DFT results

* niobium tungsten molybdenum carbide (NbW3Mo2C3) (No. 156), Mn substituting for Nb, 1 in 4: DFT (PBEsol) average DOS within approximately ±0.4 eV of the Fermi level 0.468 states/eV per atom